DFT results

* bare Ru(0001), RuO4 adsorbed on a full inhibitor layer of iodoethane (bound by EtI → C2H4* + I* + ½ H2; 2.5 per nm²), 1.57 nm² cell: rev-vdW-DF2//r²SCAN+rVV10 (remark: not checked against measurements; its electronic state is in doubt; the inhibitors move aside, over an unknown barrier) adsorption energy for molecular (undissociated) adsorption, negative if favourable -2.93 eV
* gas-phase reaction SiCl4 → SiCl3 + Cl: r²SCAN-D4//PBE0-D3(BJ) ΔH_rxn at 298 K 441.7 kJ/mol
* second transition state in the aqueous oxidation of the Ge-Si bond of Ge(SiH3)(OH)2-SiH3 (a cluster model of SiGe) by H2O2 with F⁻, 3 further explicit waters, etchant at 1 mol/L, its parts already together, multistep oxidation; at this point: Si-O forms, Ge-Si breaks and H transfer: ωB97M-V/SMD//B3LYP-D4 partial charge on the central Ge from IAO population analysis 0.37 e, IAO charge on the leaving Si 1.08 e
* BN in F-43m, vacancy on N's site, charge +1, no free-carrier scattering, 1e20 defects/cm³: PBEsol (partly with r²SCAN force constants) + T-matrix and Boltzmann transport (remark: the same calculation in r2SCAN missed its lab check on dopants that give free carriers; the defect's scattering is probably a little low; from a small supercell, whose images affect the defect strongly; a lower structure may have been missed; this charge state may not be the stable one) 300 K lattice thermal conductivity with phonon MFPs boundary-limited to 20 nm 55.4 W/(m·K), 300 K lattice thermal conductivity with phonon MFPs boundary-limited to 100 nm 130 W/(m·K), 300 K lattice thermal conductivity with phonon MFPs boundary-limited to 1000 nm 246 W/(m·K)
* nitrided SiO2 on Si(110), O atom (bonded to 2 Si at 1.59 to 1.60 Å with an angle of 147°; 5.8 Å into the amorphous SiO2 from the interface) in a stack: HSE06 ΔSCF (remark: atoms' shifts narrowly missed their lab check; one small model of the interface) oxygen 1s binding energy minus its average over the interior of the amorphous SiO2 layer -0.08 eV
* Cu2As in P4/nmm, r2SCAN structure: r²SCAN + Boltzmann transport with a constant mean free path (remark: this method missed its lab check) 295 K Hall concentration (unsigned, from the mean Hall coefficient) 8.51 ×10²² cm⁻³, ratio of Hall mobility to mean free path (in nm) at 295 K 0.708 cm2/V·s
* substrate-free film of 10 cation layers cut parallel to (11-20) from a wurtzite-type AlN crystal (P63mc), at -2% biaxial strain, bare: r²SCAN+rVV10 (remark: the same calculation in HSE06 missed its lab check; the k-mesh can miss a band edge) average bulk-referenced IP of the two surfaces 6.06 eV
* gas-phase ligand-exchange reaction WCl5 + Si2H6 → WHCl4 + SiH3SiH2Cl: ωB97X-D3(BJ) S(TS) − S(separated reactants) at 298 K and 1 bar on the doublet spin surface -162.2 J/(mol K), zero-point energy correction to the activation enthalpy from separated reactants (doublet pathway) 7.1 kJ/mol
* amorphous Si3N4 with surface densities of 4.3 NH2 and 4.3 NH per nm², reaction N-H* + Hf(NMe2)4 → N-Hf(NMe2)3* + HNMe2 (Hf(NMe2)4 = tetrakis(dimethylamido)hafnium) at a full inhibitor layer of trichloro(propyl)silane (bound by Si(nPr)Cl3 + H* → SiC3H7Cl2* + HCl; 2.6 per nm²), less one molecule per cell,, 1.16 nm² cell, gas at 10 Pa: transition-state theory on ωB97M-V//r²SCAN+rVV10 (remark: not checked against measurements; its edge-sharing tetrahedra may be unusually reactive; one patch of a glass that a learned potential made; the slab has a lower form; with estimated vibrations) Arrhenius activation energy for reaction from the adsorbed state (250 °C) 1.05 eV, log10(k/s⁻¹) from the adsorbed state at 250 °C -1.6, common logarithm of the rate coefficient for the reverse process (per second) at 250 °C 7.3, log10 of the probability of reaction per gas-surface collision at 250 °C -14.9
* the aqueous cleavage of the Si-Si bond of SiF3-Si(SiH3)3 (a cluster model of silicon) by OH⁻, 3 further explicit waters, etchant at 1 mol/L, associative path: ωB97M-V/C-PCM//B3LYP-D4 (remark: this method missed its lab check; in ωB97M-V/SMD it lies below a neighboring minimum, so is no barrier from that side) free energy of the H-transfer transition state TS3 relative to the isolated reactants at 25 °C -51.8 kJ/mol
* Ta(NH)F4* → TaF4* + NH* on the N-terminated ε-TaN(10-11) surface: harmonic transition-state theory on optB88-vdW//rev-vdW-DF2 (remark: the same calculation in rev-vdW-DF2 missed its lab check on barriers) log10 of the forward rate constant in s⁻¹ at 200 °C 8.3, log10 of the forward rate constant in s⁻¹ at 300 °C 9.1, log10 of the forward rate constant in s⁻¹ at 400 °C 9.8, common logarithm of the rate constant of the back reaction in s⁻¹ per site, at 300 °C and unit coverages 4.5
* A15 Ta3Sb, r2SCAN structure: DFT-HSE06 G/A (ballistic) across (001) 0.227 ×10¹⁵ S/m², G/A (ballistic) across (110) 0.239 ×10¹⁵ S/m², G/A (ballistic) across (111) 0.247 ×10¹⁵ S/m²
* monoclinic HfO2 (P21/c) with compensating vacancies on 1.56% of the O sites and 6.25 cat.% Al successively filling adjacent cation planes perpendicular to the b axis of the polar phase, stress-free, Hf30Al2O63 cell: r²SCAN+rVV10 (remark: not checked against measurements) energy difference from the polar Pca2_1 phase, E − E(Pca2_1) -43.6 meV per formula unit
* amorphous 2:2:1 indium-gallium-zinc oxide, O atom (bonded to 1 In, 1 Ga and 1 Zn at 1.85 to 2.13 Å), defect-free, quenched sample 1: HSE06 on r²SCAN geometries (remark: such values missed their lab check; a learned potential made the glass) oxygen-17 quadrupolar coupling C_Q 5.20 MHz
* Mo(NH2)Cl3 adsorbed on Mo/N-terminated β-Mo2N(001): rev-vdW-DF2 (remark: this method missed its lab check) formation energy relative to Mo(s), HCl(g), NH3(g) and H2(g) -5.96 eV
* an O vacancy in amorphous Ga-Zn oxide (Ga:Zn = 1:5), mean over 8 sites with 4 Zn around the O site: DFT-HSE06 (remark: a learned potential made the glass; probably too shallow; leaves out levels buried in the valence band) occupied Kohn–Sham defect level relative to the CBM, q = 0 -1.65 eV